When MoOF4(a) + AlH2(a) → MoOF3(a) + AlH2F(a) on a Mo(110) surface is calculated with r2SCAN+rVV10//rev-vdW-DF2 (remark: this method puts whole depositions too far uphill), the reaction energy (each species adsorbed separately) is -1.35 eV.
We ran PBEsol ΔSCF on r2SCAN+rVV10 geometries on a C atom (in C4H10Al; bonded to 2 H, C and Al, and to Ir of the surface) of reacted AlEt3 (split into C4H10Al (on Ir and O) and C2H5 (on O)) on Ir(111), with a quarter layer of O in fcc hollows (2×2) (coverage 0.98 per nm²) (remark: its lab check passed, but had no case like this; other products may be lower) and found that its core-level C 1s binding energy (from the Fermi level, calibrated to one measured line) is 283.91 eV.